Computed values

Formula	Space group	Case	Theory	Hole effective mass (harmonic mean over directions) [mₑ]
ZrSnPtS₆	#8	two-dimensional crystal, layer count 2	r2SCAN+rVV10	0.415